Relaxed structures from a DFT study of the ligand transfer F* + HI → I* + HF, which hands I to a top Al atom (originally bonded to 2 O and 2 F) on fluorinated α-Al2O3(0001), with 10.2 F per nm²

They can include metastable forms and reference structures, such as a clean host or a free molecule. Learned potentials proposed many of the starting structures, and made any amorphous part.

A slab (Al56F28HIO70), relaxed in r2SCAN+rVV10 with the first 42 atoms held:
156
Lattice="12.5758 0 0 -6.2879 10.891 0 0 0 27.5" pbc="T T F"
F 8.126 1.446 6.001
F 3.639 3.002 6.001
F -0.848 4.56 6
F 7.23 6.113 6.001
F 2.74 7.672 6
F -1.755 9.225 6
F 6.331 10.783 6
Al 0.031 0.167 7.603
Al 8.114 1.724 7.604
Al 3.624 3.28 7.603
Al -0.867 4.836 7.604
Al 7.217 6.391 7.604
Al 2.726 7.947 7.604
Al -1.766 9.503 7.603
F 8.436 0.029 8.319
F 3.944 1.584 8.319
F -0.547 3.14 8.318
F 7.538 4.697 8.318
F 3.046 6.253 8.318
F -1.445 7.808 8.318
F 6.639 9.364 8.318
O 11.106 0.622 8.385
O 1.325 1.072 8.357
O 6.614 2.178 8.385
O 9.409 2.628 8.357
O 2.123 3.734 8.385
O 4.918 4.184 8.357
O -2.368 5.29 8.385
O 0.427 5.74 8.357
O 5.716 6.846 8.385
O -4.065 7.295 8.357
O 1.225 8.402 8.385
O 4.02 8.852 8.357
O -3.267 9.957 8.384
O -0.472 10.407 8.357
Al 5.508 1.033 9.221
Al 1.017 2.589 9.221
Al 9.102 4.145 9.221
Al 4.61 5.701 9.221
Al 0.118 7.257 9.221
Al -4.372 8.813 9.221
Al 3.712 10.369 9.221
Al 2.663 0.47 9.543
Al 10.745 2.025 9.544
Al 6.256 3.582 9.542
Al 1.765 5.138 9.54
Al -2.728 6.693 9.543
Al 5.359 8.25 9.541
Al 0.865 9.806 9.543
O 4.29 0.106 10.469
O 6.813 0.523 10.489
O 9.608 0.899 10.47
O -0.203 1.665 10.468
O 2.32 2.083 10.484
O 5.12 2.454 10.463
O 7.882 3.222 10.468
O 10.406 3.637 10.487
O 0.626 4.012 10.466
O 3.389 4.78 10.461
O 5.917 5.195 10.484
O 8.712 5.567 10.468
O -1.102 6.335 10.468
O 1.423 6.75 10.488
O 4.222 7.125 10.465
O 6.985 7.89 10.469
O -3.067 8.306 10.492
O -0.271 8.68 10.47
O 2.492 9.445 10.469
O 5.017 9.861 10.488
O -4.761 10.235 10.469
Al 0.015 0.01 11.295
Al 8.095 1.567 11.301
Al 3.61 3.123 11.289
Al -0.885 4.677 11.292
Al 7.201 6.232 11.298
Al 2.711 7.789 11.292
Al -1.78 9.345 11.302
Al 5.375 1.03 11.823
Al 0.885 2.585 11.819
Al 8.964 4.14 11.824
Al 4.481 5.699 11.815
Al -0.013 7.255 11.821
Al -4.503 8.81 11.822
Al 3.577 10.367 11.822
O 11.153 0.513 12.629
O 1.102 0.93 12.65
O 3.855 1.694 12.631
O 6.669 2.063 12.623
O 9.187 2.483 12.65
O 2.169 3.628 12.624
O 4.692 4.049 12.63
O -2.323 5.182 12.629
O 0.203 5.597 12.649
O 2.969 6.365 12.642
O 5.766 6.739 12.627
O 1.272 8.296 12.632
O 3.798 8.711 12.65
O -3.218 9.852 12.64
O 8.354 0.135 12.662
O -0.626 3.25 12.65
O 7.453 4.803 12.656
O 8.291 7.152 12.652
O -1.523 7.921 12.658
O 6.562 9.475 12.654
O -0.694 10.266 12.662
Al 2.734 0.579 13.579
Al 10.81 2.123 13.578
Al 6.306 3.67 13.592
Al 1.838 5.235 13.565
Al -2.663 6.797 13.578
Al 5.426 8.347 13.579
Al 0.931 9.905 13.591
Al 12.461 0.006 13.889
Al 7.96 1.559 13.899
Al 3.486 3.119 13.879
Al -1.017 4.669 13.884
Al 7.068 6.223 13.892
Al 2.585 7.787 13.883
Al -1.913 9.352 13.904
O 2.371 1.984 14.728
F 5.064 2.582 14.691
O 10.454 3.53 14.733
O 5.958 5.09 14.739
O 1.483 6.637 14.72
O -3.02 8.204 14.742
O 5.066 9.756 14.737
O 6.857 0.416 14.765
F 9.535 1.01 14.804
O -0.423 1.522 14.76
O 7.665 3.077 14.763
F 0.547 4.126 14.808
O 3.172 4.633 14.754
F 8.634 5.677 14.814
O -1.325 6.183 14.761
F 4.148 7.238 14.793
O 6.765 7.743 14.759
F -0.341 8.77 14.811
O 2.273 9.294 14.772
F -4.837 10.351 14.811
O -2.211 10.877 14.775
Al 0.87 2.434 15.506
Al 8.955 3.979 15.517
Al 4.458 5.54 15.517
Al -0.016 7.074 15.488
Al -4.526 8.656 15.514
Al 3.566 10.208 15.517
Al 5.369 0.859 15.595
F 5.326 1.718 16.997
F 0.861 2.674 17.118
F 8.963 4.228 17.127
F 4.419 5.859 17.113
F 0.028 7.255 17.114
F -4.579 8.914 17.123
F 3.544 10.497 17.121
I -1.199 9.682 18.099
H 4.293 0.102 18.618

A slab (Al56F28HIO70), relaxed in r2SCAN+rVV10 with the first 42 atoms held:
156
Lattice="12.5758 0 0 -6.2879 10.891 0 0 0 27.5" pbc="T T F"
F 8.126 1.446 6.001
F 3.639 3.002 6.001
F -0.848 4.56 6
F 7.23 6.113 6.001
F 2.74 7.672 6
F -1.755 9.225 6
F 6.331 10.783 6
Al 0.031 0.167 7.603
Al 8.114 1.724 7.604
Al 3.624 3.28 7.603
Al -0.867 4.836 7.604
Al 7.217 6.391 7.604
Al 2.726 7.947 7.604
Al -1.766 9.503 7.603
F 8.436 0.029 8.319
F 3.944 1.584 8.319
F -0.547 3.14 8.318
F 7.538 4.697 8.318
F 3.046 6.253 8.318
F -1.445 7.808 8.318
F 6.639 9.364 8.318
O 11.106 0.622 8.385
O 1.325 1.072 8.357
O 6.614 2.178 8.385
O 9.409 2.628 8.357
O 2.123 3.734 8.385
O 4.918 4.184 8.357
O -2.368 5.29 8.385
O 0.427 5.74 8.357
O 5.716 6.846 8.385
O -4.065 7.295 8.357
O 1.225 8.402 8.385
O 4.02 8.852 8.357
O -3.267 9.957 8.384
O -0.472 10.407 8.357
Al 5.508 1.033 9.221
Al 1.017 2.589 9.221
Al 9.102 4.145 9.221
Al 4.61 5.701 9.221
Al 0.118 7.257 9.221
Al -4.372 8.813 9.221
Al 3.712 10.369 9.221
Al 2.664 0.473 9.54
Al 10.748 2.028 9.542
Al 6.254 3.58 9.546
Al 1.764 5.137 9.545
Al -2.726 6.692 9.541
Al 5.356 8.247 9.543
Al 0.867 9.806 9.541
O 4.289 0.109 10.468
O 6.814 0.526 10.488
O 9.611 0.9 10.468
O -0.203 1.665 10.463
O 2.324 2.079 10.487
O 5.117 2.455 10.471
O 7.883 3.222 10.469
O 10.406 3.64 10.487
O 0.628 4.01 10.467
O 3.391 4.778 10.469
O 5.915 5.192 10.489
O 8.712 5.569 10.47
O -1.105 6.338 10.46
O 1.426 6.753 10.481
O 4.222 7.123 10.472
O 6.984 7.886 10.47
O -3.07 8.304 10.488
O -0.271 8.682 10.466
O 2.494 9.446 10.468
O 5.018 9.862 10.487
O -4.76 10.233 10.464
Al 0.019 0.014 11.279
Al 8.101 1.568 11.296
Al 3.603 3.123 11.308
Al -0.881 4.683 11.302
Al 7.2 6.226 11.294
Al 2.707 7.785 11.297
Al -1.781 9.345 11.289
Al 5.377 1.033 11.82
Al 0.884 2.592 11.828
Al 8.977 4.138 11.824
Al 4.465 5.693 11.83
Al -0.011 7.256 11.815
Al -4.504 8.805 11.812
Al 3.577 10.367 11.817
O 11.149 0.519 12.632
O 1.099 0.927 12.641
O 6.665 2.07 12.629
O -0.632 3.246 12.64
O 2.183 3.615 12.628
O -2.318 5.177 12.635
O 0.198 5.617 12.621
O 5.765 6.735 12.636
O -1.527 7.92 12.65
O 1.273 8.299 12.626
O 3.798 8.71 12.647
O 6.556 9.464 12.644
O -3.217 9.842 12.628
O -0.692 10.265 12.647
O 8.358 0.14 12.653
O 3.866 1.692 12.657
O 9.191 2.483 12.656
O 4.697 4.04 12.655
O 7.46 4.805 12.653
O 2.956 6.356 12.663
O 8.291 7.156 12.663
Al 2.733 0.57 13.563
Al 10.833 2.136 13.598
Al 6.315 3.677 13.58
Al 1.795 5.217 13.624
Al -2.647 6.779 13.573
Al 5.414 8.342 13.569
Al 0.936 9.905 13.579
Al 12.445 0.009 13.858
Al 7.973 1.564 13.888
Al 3.451 3.112 13.914
Al -0.979 4.668 13.906
Al 7.075 6.217 13.888
Al 2.575 7.781 13.886
Al -1.895 9.338 13.879
O 6.858 0.423 14.733
O 10.463 3.532 14.742
F 0.587 4.218 14.673
O 5.97 5.086 14.741
O 5.082 9.745 14.735
F -4.821 10.332 14.72
F 9.536 1.008 14.816
O -0.407 1.495 14.792
O 2.372 1.944 14.767
F 5.047 2.558 14.798
O 7.665 3.077 14.764
O 3.186 4.635 14.775
F 8.64 5.682 14.808
O -1.322 6.195 14.761
O 1.476 6.667 14.751
F 4.156 7.243 14.794
O 6.767 7.731 14.786
O -3.003 8.196 14.754
F -0.34 8.793 14.797
O 2.282 9.305 14.759
O -2.218 10.844 14.759
Al -4.515 8.674 15.43
Al 5.359 0.86 15.533
Al 8.962 3.983 15.511
Al 4.468 5.547 15.514
Al -0.028 7.088 15.526
Al 3.576 10.206 15.506
Al 0.926 2.132 15.766
F 1.143 0.731 17.007
F 0.749 3.229 16.973
F -4.595 9.304 16.997
F 8.921 4.27 17.117
F 4.491 5.88 17.111
F -0.088 7.411 17.123
F 3.607 10.459 17.118
H -4.891 10.654 17.052
I 5.268 1.16 17.954

A slab (Al56F28HIO70), relaxed in r2SCAN+rVV10 with the first 42 atoms held:
156
Lattice="12.5758 0 0 -6.2879 10.891 0 0 0 27.5" pbc="T T F"
F 8.126 1.446 6.001
F 3.639 3.002 6.001
F -0.848 4.56 6
F 7.23 6.113 6.001
F 2.74 7.672 6
F -1.755 9.225 6
F 6.331 10.783 6
Al 0.031 0.167 7.603
Al 8.114 1.724 7.604
Al 3.624 3.28 7.603
Al -0.867 4.836 7.604
Al 7.217 6.391 7.604
Al 2.726 7.947 7.604
Al -1.766 9.503 7.603
F 8.436 0.029 8.319
F 3.944 1.584 8.319
F -0.547 3.14 8.318
F 7.538 4.697 8.318
F 3.046 6.253 8.318
F -1.445 7.808 8.318
F 6.639 9.364 8.318
O 11.106 0.622 8.385
O 1.325 1.072 8.357
O 6.614 2.178 8.385
O 9.409 2.628 8.357
O 2.123 3.734 8.385
O 4.918 4.184 8.357
O -2.368 5.29 8.385
O 0.427 5.74 8.357
O 5.716 6.846 8.385
O -4.065 7.295 8.357
O 1.225 8.402 8.385
O 4.02 8.852 8.357
O -3.267 9.957 8.384
O -0.472 10.407 8.357
Al 5.508 1.033 9.221
Al 1.017 2.589 9.221
Al 9.102 4.145 9.221
Al 4.61 5.701 9.221
Al 0.118 7.257 9.221
Al -4.372 8.813 9.221
Al 3.712 10.369 9.221
Al 2.663 0.47 9.543
Al 10.746 2.025 9.544
Al 6.256 3.582 9.542
Al 1.764 5.138 9.541
Al -2.728 6.693 9.543
Al 5.358 8.25 9.542
Al 0.865 9.805 9.544
O 4.29 0.106 10.47
O 6.813 0.523 10.489
O 9.608 0.899 10.47
O -0.203 1.665 10.468
O 2.32 2.083 10.484
O 5.12 2.454 10.463
O 7.882 3.222 10.468
O 10.406 3.637 10.488
O 0.626 4.012 10.466
O 3.389 4.78 10.461
O 5.917 5.195 10.484
O 8.712 5.568 10.468
O -1.102 6.335 10.469
O 1.422 6.75 10.488
O 4.222 7.125 10.465
O 6.985 7.89 10.468
O -3.067 8.306 10.491
O -0.271 8.679 10.47
O 2.492 9.445 10.469
O 5.017 9.861 10.488
O -4.761 10.235 10.469
Al 0.015 0.009 11.295
Al 8.096 1.567 11.301
Al 3.609 3.123 11.288
Al -0.885 4.678 11.294
Al 7.201 6.233 11.296
Al 2.71 7.789 11.292
Al -1.781 9.344 11.303
Al 5.375 1.029 11.822
Al 0.884 2.585 11.818
Al 8.965 4.14 11.824
Al 4.481 5.699 11.815
Al -0.014 7.255 11.821
Al -4.503 8.81 11.822
Al 3.577 10.366 11.822
O 11.152 0.514 12.63
O 1.102 0.93 12.649
O 3.856 1.694 12.632
O 6.669 2.063 12.624
O 2.169 3.628 12.623
O 4.693 4.048 12.63
O -2.322 5.182 12.63
O 0.203 5.597 12.649
O 2.97 6.365 12.643
O 5.765 6.739 12.626
O 1.273 8.295 12.631
O 3.799 8.71 12.65
O -3.217 9.851 12.639
O 8.355 0.136 12.663
O 9.188 2.483 12.651
O -0.626 3.251 12.651
O 7.454 4.804 12.655
O 8.29 7.154 12.651
O -1.524 7.921 12.659
O 6.56 9.475 12.652
O -0.693 10.265 12.662
Al 2.733 0.577 13.578
Al 10.811 2.125 13.578
Al 6.308 3.671 13.589
Al 1.837 5.235 13.566
Al -2.664 6.796 13.581
Al 5.425 8.348 13.58
Al 0.932 9.904 13.591
Al 12.46 0.007 13.889
Al 7.96 1.559 13.899
Al 3.485 3.118 13.878
Al -1.017 4.669 13.887
Al 7.067 6.224 13.889
Al 2.586 7.785 13.883
Al -1.912 9.35 13.906
O 2.372 1.982 14.728
F 5.064 2.581 14.695
O 10.453 3.531 14.735
O 5.959 5.091 14.736
O 1.482 6.637 14.72
O -3.023 8.204 14.744
O 5.064 9.756 14.736
O 6.857 0.417 14.765
F 9.533 1.011 14.809
O -0.422 1.522 14.762
O 7.665 3.078 14.762
F 0.548 4.123 14.81
O 3.171 4.631 14.753
F 8.636 5.681 14.806
O -1.324 6.184 14.763
F 4.147 7.234 14.8
O 6.765 7.743 14.759
F -0.341 8.77 14.813
O 2.272 9.294 14.767
F -4.836 10.353 14.804
O -2.211 10.876 14.773
Al 0.873 2.43 15.51
Al 8.953 3.984 15.516
Al 4.459 5.533 15.518
Al -0.015 7.074 15.493
Al -4.528 8.658 15.517
Al 3.563 10.208 15.516
Al 5.366 0.867 15.584
F 5.317 1.692 17.004
F 0.872 2.672 17.122
F 8.952 4.255 17.122
F 4.426 5.813 17.122
F 0.039 7.249 17.118
F -4.603 8.95 17.119
F 3.531 10.476 17.122
I -1.245 9.646 18.13
H 4.205 0.055 18.607

A slab (Al56F27IO70), relaxed in r2SCAN+rVV10 with the first 42 atoms held:
154
Lattice="12.5758 0 0 -6.2879 10.891 0 0 0 27.5" pbc="T T F"
F 8.126 1.446 6.001
F 3.639 3.002 6.001
F -0.848 4.56 6
F 7.23 6.113 6.001
F 2.74 7.672 6
F -1.755 9.225 6
F 6.331 10.783 6
Al 0.031 0.167 7.603
Al 8.114 1.724 7.604
Al 3.624 3.28 7.603
Al -0.867 4.836 7.604
Al 7.217 6.391 7.604
Al 2.726 7.947 7.604
Al -1.766 9.503 7.603
F 8.436 0.029 8.319
F 3.944 1.584 8.319
F -0.547 3.14 8.318
F 7.538 4.697 8.318
F 3.046 6.253 8.318
F -1.445 7.808 8.318
F 6.639 9.364 8.318
O 11.106 0.622 8.385
O 1.325 1.072 8.357
O 6.614 2.178 8.385
O 9.409 2.628 8.357
O 2.123 3.734 8.385
O 4.918 4.184 8.357
O -2.368 5.29 8.385
O 0.427 5.74 8.357
O 5.716 6.846 8.385
O -4.065 7.295 8.357
O 1.225 8.402 8.385
O 4.02 8.852 8.357
O -3.267 9.957 8.384
O -0.472 10.407 8.357
Al 5.508 1.033 9.221
Al 1.017 2.589 9.221
Al 9.102 4.145 9.221
Al 4.61 5.701 9.221
Al 0.118 7.257 9.221
Al -4.372 8.813 9.221
Al 3.712 10.369 9.221
Al 2.662 0.47 9.542
Al 10.747 2.026 9.542
Al 6.256 3.581 9.543
Al 1.764 5.138 9.543
Al -2.727 6.693 9.543
Al 5.357 8.249 9.543
Al 0.866 9.805 9.542
O 4.289 0.11 10.466
O 6.814 0.525 10.486
O 9.61 0.9 10.467
O -0.203 1.666 10.468
O 2.321 2.082 10.487
O 5.118 2.456 10.465
O 7.883 3.223 10.467
O 10.407 3.638 10.488
O 0.627 4.012 10.467
O 3.39 4.779 10.467
O 5.915 5.194 10.488
O 8.712 5.568 10.467
O -1.101 6.333 10.468
O 1.424 6.749 10.488
O 4.22 7.123 10.468
O 6.984 7.889 10.468
O -3.068 8.305 10.488
O -0.27 8.678 10.467
O 2.492 9.445 10.468
O 5.016 9.861 10.488
O -4.763 10.235 10.467
Al 0.015 0.01 11.296
Al 8.099 1.566 11.295
Al 3.608 3.122 11.294
Al -0.883 4.678 11.296
Al 7.201 6.233 11.296
Al 2.709 7.789 11.297
Al -1.781 9.345 11.294
Al 5.375 1.03 11.82
Al 0.885 2.586 11.821
Al 8.968 4.142 11.821
Al 4.477 5.698 11.821
Al -0.014 7.254 11.821
Al -4.506 8.809 11.821
Al 3.579 10.365 11.821
O 11.153 0.515 12.63
O 1.102 0.929 12.648
O 3.862 1.696 12.645
O 6.663 2.071 12.623
O 9.188 2.486 12.648
O 2.169 3.628 12.629
O 4.694 4.043 12.647
O -2.321 5.182 12.63
O 5.763 6.739 12.63
O 1.272 8.293 12.63
O -3.22 9.85 12.627
O -0.694 10.263 12.645
O 8.356 0.139 12.65
O -0.625 3.252 12.653
O 7.457 4.807 12.651
O 0.204 5.598 12.65
O 2.967 6.363 12.654
O 8.288 7.153 12.65
O -1.525 7.919 12.651
O 3.797 8.709 12.651
O 6.558 9.474 12.652
Al 2.73 0.571 13.577
Al 10.812 2.127 13.579
Al 6.318 3.679 13.58
Al 1.829 5.237 13.581
Al -2.661 6.794 13.58
Al 5.422 8.349 13.583
Al 0.93 9.906 13.578
Al 12.459 0.006 13.891
Al 7.964 1.563 13.887
Al 3.478 3.117 13.888
Al -1.015 4.674 13.892
Al 7.069 6.228 13.891
Al 2.578 7.786 13.892
Al -1.913 9.344 13.888
O 6.852 0.423 14.726
O 2.368 1.977 14.731
O 10.452 3.533 14.736
O 5.96 5.088 14.734
O 1.468 6.645 14.736
O -3.021 8.202 14.733
O 5.06 9.757 14.736
F 9.531 1.017 14.801
O -0.423 1.522 14.762
F 5.048 2.566 14.78
O 7.662 3.078 14.759
F 0.55 4.123 14.807
O 3.169 4.631 14.762
F 8.636 5.68 14.804
O -1.321 6.191 14.762
F 4.143 7.234 14.809
O 6.764 7.744 14.763
F -0.347 8.796 14.801
O 2.271 9.303 14.763
F -4.839 10.347 14.804
O -2.215 10.863 14.754
Al 0.871 2.427 15.516
Al 8.951 3.983 15.518
Al 4.461 5.534 15.519
Al -0.033 7.103 15.515
Al -4.52 8.653 15.517
Al 3.56 10.216 15.515
Al 5.362 0.862 15.551
F 0.861 2.673 17.125
F 8.924 4.259 17.122
F 4.45 5.783 17.128
F -0.056 7.376 17.12
F -4.533 8.924 17.122
F 3.539 10.508 17.116
I 5.341 1.222 17.954
